First-principles data

compound & case & method & remark & result \\
\hline
decomposition of (CH₃)₂NNH₂* into CH₃N(CH₂)NH₂* and H* over Rh(111) with MeCp preadsorbed at 1.9 × 10¹⁴ cm⁻² & 1.57 nm² surface supercell & harmonic transition-state theory on RPBE//rev-vdW-DF2 & may be too fast, as any rise to the separated fragments isn't counted; the reactant is unbound in this method, so this means little & log10 k_fwd (s⁻¹) at 200 °C 4.4; log10 k_fwd (s⁻¹) at 300 °C 5.8; log10 k_fwd (s⁻¹) at 400 °C 6.8 \\
reaction Ir(MeCp)(cod)* → Ir(cod)* + (MeCp)* on Ir(111) precovered with 1.2 (MeCp) per nm² & 1.61 nm² cell, cod: 1,5-cyclooctadiene & harmonic transition-state theory on optB88-vdW//rev-vdW-DF2 & the same calculation in rev-vdW-DF2 missed its lab check on clean surfaces' barriers; the path may rise further; only an estimate, as no saddle converged; may be too fast, as any rise to the separated fragments isn't counted & log10 k_fwd (s⁻¹) at 200 °C -1.6; log10 k_fwd (s⁻¹) at 300 °C 0.9; log10 k_fwd (s⁻¹) at 400 °C 2.6 \\
N₂O(a) → N₂(a) + O(a) on Ru(0001) precovered with 1.3 2,4-dimethylpentadienyl/nm² & 1.59 nm² cell, dmpd: 2,4-dimethylpentadienyl & harmonic transition-state theory on r2SCAN+rVV10//rev-vdW-DF2 & the same calculation in rev-vdW-DF2 missed its lab check on clean surfaces' barriers & log10 k_fwd (s⁻¹) at 200 °C 11.4; log10 k_fwd (s⁻¹) at 300 °C 11.8; log10 k_fwd (s⁻¹) at 400 °C 12.0; log10 of the backward rate constant in site⁻¹ s⁻¹ at 300 °C and unit coverages -13.1; decadic logarithm of the reactive sticking coefficient at 300 °C in the absence of blocking by the layer 0.0 \\
the reaction MoCp(CO)2(NO)* → Mo(cyclo[CCHCHCHCH])(CO)2(NO)* + H* on Mo(110) precovered with 4.6 NH per nm² & 1.75 nm² cell & harmonic transition-state theory on optB88-vdW//rev-vdW-DF2 & the same calculation in rev-vdW-DF2 missed its lab check on clean surfaces' barriers; an adsorbed state may be short-lived; the barrier may be far too high, as the path may not begin at the reactant's lowest pose; may be too fast, as any rise to the separated fragments isn't counted & log10 k_fwd (s⁻¹) at 200 °C 2.4; log10 k_fwd (s⁻¹) at 300 °C 4.3; log10 k_fwd (s⁻¹) at 400 °C 5.7 \\